Computed values

Compound, Symmetry, Functional, Remark, Mixing energy relative to Sn3Cl8 and Ge3Cl8 in the P21/c structure [meV atom⁻¹]
ordered Sn1.5Ge1.5Cl8, #1, DFT (LDA), doubtful: it includes the strain energy of another functional's geometry, 6.728